According to r2SCAN+rVV10, C20H12AgN3O3 (P-1) has a nearest neighbours (C–H) of 1.08 Å, a nearest neighbours (C–C) of 1.21 Å, a nearest neighbours (O–N) of 1.25 Å, a nearest neighbours (C–N) of 1.31 Å and a nearest neighbours (Ag–N) of 2.19 Å. At the r2SCAN+rVV10 level, K2YNpS4 (P2/m) shows a nearest neighbours (Y–S) of 2.76 Å, a nearest neighbours (Np–S) of 2.81 Å and a nearest neighbours (K–S) of 3.16 Å. According to DFT-r2SCAN, Co5NiGa6 (Cmmm) has a nearest neighbours (Co–Ga) of 2.47 Å and a nearest neighbours (Ni–Ga) of 2.49 Å. At the DFT-r2SCAN level, ScHf5Ir6 (Immm) shows a nearest neighbours (Hf–Ir) of 2.75 Å and a nearest neighbours (Sc–Ir) of 2.89 Å. According to DFT-r2SCAN, Ca2Ni3CuSn4 (P-4m2) has a nearest neighbours (Ni–Sn) of 2.50 Å, a nearest neighbours (Cu–Sn) of 2.57 Å and a nearest neighbours (Ca–Ni) of 3.33 Å. According to DFT-r2SCAN, HfRh6Sb (P4/mmm) has a nearest neighbours (Hf–Rh) of 2.77 Å, a nearest neighbours (Rh–Rh) of 2.77 Å and a nearest neighbours (Rh–Sb) of 2.77 Å. According to DFT-r2SCAN, Li2AgCl3 (Fdd2) has a nearest neighbours (Li–Cl) of 2.35 Å and a nearest neighbours (Ag–Cl) of 2.58 Å. At the DFT-r2SCAN level, Sr4Cu2Al3 (C2/m) shows a nearest neighbours (Cu–Al) of 2.55 Å, a nearest neighbours (Sr–Cu) of 3.05 Å and a nearest neighbours (Sr–Al) of 3.35 Å. At the DFT-r2SCAN level, MnPtZn4 (Cmmm) shows a nearest neighbours (Mn–Zn) of 2.68 Å, a nearest neighbours (Pt–Zn) of 2.70 Å and a nearest neighbours (Zn–Zn) of 2.70 Å. According to DFT-r2SCAN, Zr5Fe2Bi (I4/mcm) has a nearest neighbours (Zr–Fe) of 2.74 Å and a nearest neighbours (Zr–Bi) of 3.09 Å. According to r2SCAN+rVV10, ScPSe4 (C2/m) has a nearest neighbours (P–Se) of 2.18 Å and a nearest neighbours (Sc–Se) of 2.65 Å. According to DFT-r2SCAN, Sc2NiPd (Fm-3m) has a nearest neighbours (Sc–Ni) of 2.79 Å and a nearest neighbours (Sc–Pd) of 2.79 Å.